Computed values

Q: What does r2SCAN give for Sr3Ag2 in R-3?
A: The electron occupation of the 4d subshell per silver atom is 9.9 and the centroid of the occupied Ag 4d PDOS (EF = 0) is -5.01 eV.

Q: What does r²SCAN+rVV10 give for copper sulfate in Pban?
A: The calculated band gap Eg is 1.1 eV.

Task: estimate the r2SCAN result for Mn2Co4GaSi in R-3m.
Answer: Mn atomic magnetic moment μ(Mn) 2.97 μ_B, Ga atomic magnetic moment μ(Ga) -0.07 μ_B and Si atomic magnetic moment μ(Si) -0.07 μ_B

Q: What does r²SCAN+rVV10 give for niobium triselenide in P2_1/m?
A: The atomic volume is 21 A^3/atom.

Task: estimate the r2SCAN result for Cs4Mg3H10 in Cmce.
Answer: band-gap shift per unit pressure 17.7 meV/GPa, calculated bandgap volume deformation potential αV -0.36 eV, calculated direct band gap deformation potential ∂Eg,dir/∂ln V -0.56 eV and bulk modulus (K) 20.6 GPa

Task: estimate the r²SCAN+U result for Li3MnSb4O12 in P1.
Answer: worst-axis ρ0λ 75.2 ×10⁻¹⁶ Ω m²

Q: What does r²SCAN+rVV10 give for C6H2Cl3I in P21/c?
A: The density-of-states mass of conduction electrons is 5.1 m_e, the effective density of states for electrons at T = 300 K is 2.8e+20 cm^-3, the splitting between the lowest and second-lowest conduction bands is 0.00 eV, the effective mass of holes is 3.1 m_e, the hole DOS effective mass is 5.7 m_e and the NV (300 K) is 3.4e+20 cm^-3.

Q: What does r²SCAN+rVV10 shifted to the HSE06 gap give for Ca4As3 in Pbam?
A: The a-axis refractive index at 589 nm is 3.36, the b-axis refractive index at 589 nm is 3.46 and the n (E ∥ c, λ = 589 nm) is 3.47.